DFT results

When the etch step (*Ge)2(*GeH)Si(OH) + HF(g) → (*Ge)2(*GeH)SiF + H2O(g) (HF replacing OH) on Si0.5Ge0.5(100), with OH on each dimer's Si and H on its Ge, on alternate sides of the row (at the Si that starts bonded to O at 1.66, Ge at 2.39, Ge at 2.39 and Ge at 2.46 Å, whose 1.66 Å bond breaks, 1.22 nm² cell) is calculated with transition-state theory on RPBE//r²SCAN+rVV10 (remark: r2SCAN+rVV10 missed its lab check on barriers; one random arrangement of the alloy), the log10 reaction rate (s⁻¹ per free site, from gas, 1 Torr, 25 °C) is -12.0, the log10 reaction rate (s⁻¹ per free site, from gas, 1 Torr, 250 °C) is -5.9, the log10 reaction rate (s⁻¹ per free site, from gas, 1 Torr, 600 °C) is -2.7, the log10 of the rate constant in s⁻¹ for passage from the adsorbed state through the TS at 25 °C is -6.3 and the log10 of the rate constant in s⁻¹ for passage from the adsorbed state through the TS at 250 °C is 1.7. When the reaction Hf* + 4 F* + 2 SiCl4(g) → HfF2Cl2(g) + 2 SiFCl3(g) at the added Hf atom (originally bonded to 6 F) on HfF$_{4}$ (100) with one HfF$_{4}$ unit added (1.52 nm² supercell) is calculated with ωB97M-V//r²SCAN+rVV10 (remark: r2SCAN+rVV10 missed its lab check on which materials etch), the ΔE$_{rxn}$ per atom removed (overall reaction) is 1.48 eV. When polar orthorhombic (Pca21) HfO$_{2}$ with Y on 12.5% of the cation sites and Ta on 12.5% of the cation sites (no applied stress, Hf$_{24}$Y$_{4}$Ta$_{4}$O$_{64}$ quasirandom supercell (one configuration), homogeneous reversal via polar-spacer layer interchange) is calculated with r²SCAN+rVV10 (remark: not checked against measurements; another path to the same state is lower), the barrier height for polarization switching is 70.3 meV per formula unit. We ran r²SCAN on r²SCAN+rVV10 geometries on a C atom (in C9H17N2O3Zr; bonded to H, 2 C and Zr; C-C 1.41 to 1.52 Å, C-Zr 2.50 Å; one of 2 alike) of the adsorbed product of the step O-Zr(C5H5)(NMe2)2* + O3 → O-Zr(NMe2)2(C5H5O3)* (earlier: ZrCp(NMe2)3 binds at O-H and loses NMe2 as HNMe2) on monoclinic ZrO$_{2}$($\bar{1}$11) hydroxylated to 4.5 bridged OH groups/nm² (surface coverage 0.75 nm⁻²) (remark: the product may have lower forms) and found that its ground-state QTAIM charge of C is -0.19 e, its atoms-in-molecules (AIM) charge on C with the core vacancy present and its charge counted is -1.22 e, its Bader electrons gained by the adsorbate upon core-hole creation (overestimates the charge transfer) is 0.20 and its spread of the C 1s initial-state shifts across like atoms (highest minus lowest) is 0.15 eV. We ran r²SCAN with HSE06 band edges + a hydrogenic model with r²SCAN's band mass on interstitial W in indium nitride (with Δμ_W = -1.09 eV relative to the elemental phase) (remark: an unsure finite-size correction; a lower state may be missing; not checked against measurements) and found that its energy of formation for net charge +3 with the electron chemical potential at the VBM is 1.59 eV, its energy of formation for net charge +2 with the electron chemical potential at the VBM is 2.22 eV, its energy of formation for net charge +1 with the electron chemical potential at the VBM is 2.88 eV and its energy of formation for net charge 0 with the electron chemical potential at the VBM is 3.55 eV. When AlCl3 on fluorinated cubic bixbyite Y2O3(111) at 9.3 F nm⁻² (molecular adsorption, coverage 0.52 nm⁻²) is calculated with rev-vdW-DF2//r²SCAN+rVV10 (remark: not checked against measurements; one of several forms of this termination), the adsorption energy referenced to half a gas-phase Al$_{2}$Cl$_{6}$ molecule is -2.20 eV. We ran r²SCAN on S on N's site at the threading mixed (a+c) dislocation in GaN (P63mc) (Burgers vector 1/3⟨11-23⟩, line along [0001], glide plane (1-100), lowest core structure found, one defect per 10.4 Å of line) and found that its nearest-neighbor distance of S in bulk, q = +1 is 2.26 Å and its Löwdin charge of S in the bulk, charge state +1 is -0.09 e. When the surface reaction BH$_{3}$_ads → BH$_{2}$_ads + H_ads on single-crystal Ir(111) is calculated with r²SCAN+rVV10//rev-vdW-DF2 (remark: the same calculation in rev-vdW-DF2 missed its lab check; the saddle is mainly another motion than the bond's breaking; further bonds break past the saddle), the E$_{a}$ from the adsorbed reactant is 0.02 eV and the E$_{TS}$ relative to the gas-phase reactant is -3.19 eV. We ran PBE0-D3(BJ)//ωB97X-D3(BJ) on the gas-phase ion-pair formation e⁻ + Nb(NtBu)H3 → NbH3⁻ + NtBu⁺ (rearranged) + e⁻ (remark: not checked against measurements; the double hybrid and the other functionals disagree) and found that its thermodynamic energy threshold E$_{thr}$ at 0 K is 10.31 eV. We ran HSE06 on r²SCAN geometries on an O atom (bonded to 2 In and 2 Zn at 2.00 to 2.21 Å) in amorphous InGaZnO_x (In/Ga/Zn molar ratio 3/1/1) (defect-free, melt-quenched sample 4) (remark: such values missed their lab check; a learned potential made the glass) and found that its ¹⁷O QCC (C_Q) is 2.51 MHz. We ran PBE0-D3(BJ)//ωB97X-D3(BJ) on the RuH(CO)$_{4}$⁺ + H + 2e⁻ channel in electron ionization of gaseous RuH$_{2}$(CO)$_{4}$ (remark: not checked against measurements) and found that its thermodynamic energy threshold E$_{thr}$ at 0 K is 9.94 eV. When a surface Ru atom (bonded to H and 9 Ru; 1.2 Å below the adsorbate-free surface's top heavy atom) beside reacted AlH3(NMe3) (split into C3H11AlN (on O and Ru) and H (on Ru)) on Ru(0001) with a quarter monolayer of atomic oxygen adsorbed at hcp hollows in a (2×2) arrangement (surface coverage 0.99 nm⁻²) is calculated with RPBE ΔSCF on r²SCAN+rVV10 geometries (remark: its lab check passed, but had no case like this; other products may be lower), the BE(Ru 3d5/2) relative to the Fermi edge with single-line experimental calibration is 279.51 eV and the ΔE$_{B}$(Ru 3d5/2) relative to the substrate line is -0.48 eV. When CoCp2 adsorbed on β-Si3N4(0001) with 6.0 NH2 and 6.0 NH per nm² (adsorbed as the whole molecule, 0.67 per square nanometre) is calculated with r²SCAN+rVV10, the net atoms-in-molecules (Bader) charge on the adsorbate is -0.02 e, the adsorption-induced vacuum level shift is 0.05 eV and the absolute value of the Hirshfeld magnetic moment on the adsorbate is 1.00 μB. We ran r²SCAN on V_O with added N near the a-Al$_{2}$O$_{3}$/a-InGaZnO$_{4}$ interface (in the amorphous InGaZnO$_{4}$, 0.2 Å away from interface 1) (remark: one site in one model; a metastable level in HSE06; the glass itself may hold the carrier; the same calculation in HSE06 missed its lab check) and found that its +1/0 trap level above the valence band edge of amorphous InGaZnO$_{4}$ is 0.92 eV and its 0/-1 trap level above the valence band edge of amorphous InGaZnO$_{4}$ is 1.37 eV. When gaseous InBr3(py) (py: pyridine) is calculated with PBE0-D3(BJ), the In-L bond length (L bound through Br) is 2.473 Å, the In-L bond length (L bound through N) is 2.266 Å, the q(In) of the central atom, IAO is 0.78 e and the Q$_{Bader}$ of the central In is 1.50 e. We ran detailed balance with unit sticking on optB88-vdW//rev-vdW-DF2 on CH$_{3}$I adsorbed on CoSi$_{2}$(110) exposing both Co and Si atoms (remark: the same calculation in rev-vdW-DF2 missed its lab check on binding energies) and found that its log10 k$_{des}$ (s⁻¹) at 200 °C is 6.7, its log10 k$_{des}$ (s⁻¹) at 300 °C is 8.1 and its log10 k$_{des}$ (s⁻¹) at 400 °C is 9.0.